Crystal & Symmetry & Case & Theory & Remark & Result \\
\hline
Zn₂NiCa₂ & Immm & - & PBEsol & - & D_calc 4.366 g/cm³; mean NN distance 2.709 Å; unit cell dimension a 4.253 Å; lattice parameter b 5.194 Å; c-axis lattice parameter 9.283 Å; ⟨d_NN⟩ (Ni site, 4-fold coordination) 2.469 Å \\
AlAuTe₂ & I4̄2d & - & PET-OMat-S (machine-learned potential) & without LO-TO splitting & highest Γ-point phonon frequency 292 1/cm \\
gallium monosulfide & R3̄m & -2% isotropic strain within the (101̄0) plane & HSE06+D3 & - & electron band mass 0.49 m_0 \\
Cr₂ScSi₂ & I4/mmm & - & PBEsol & not the ground state; doubtful & spin polarization near E_F 41.41 % \\
ZrTi5C4 & P3m1 & - & r2SCAN+D3(BJ)-ATM & - & electronic density of states near the Fermi level (within about 0.2 eV) 0.294 states/eV per atom \\
MnSnS₃ & P2₁/m & - & r2SCAN & - & electronic density of states near the Fermi level (within about 0.2 eV) 0.251 states/eV per atom; spin polarization near E_F 72.88 %; largest atomic spin magnetic moment 3.207 Bohr magnetons \\
OsTe2Br12 & C2/m & - & r2SCAN+rVV10 & - & net spin moment 0.13 Bohr magnetons per atom \\
AlSn₅Co₆ & Cmmm & ferromagnetic & r2SCAN & - & net spin moment 0.44 Bohr magnetons per atom \\
PbZrBaO₅ & C2/c & +0.5% isotropic strain within the (100) plane & HSE06 & - & longest Pb–neighbour distance in the first coordination sphere 2.050 Å; strain perpendicular to the (100) plane -0.181 % \\
Mg₂SiGeP₂As₂ & C2 & 50% unlike-species pairs, C2 ordering & HSE06 & - & relative energy vs. the C2 ordering with 67% heteroatomic pairs 0.867 meV per atom \\
PdFeS₂ & P6̄m2 & -1% [0001] uniaxial strain & PBEsol & - & unit cell dimension a 3.065 Å; D_calc 6.420 g/cm³; mean NN distance 2.232 Å; longest S–neighbour distance in the first coordination sphere 2.247 Å; average transverse strain 0.328 % \\
tungsten(VI) sulfide & Pbcn & pressure: 1 GPa & HSE06+D3(BJ) & - & computed smallest valence-to-conduction band gap at the same k-point 1.289 eV \\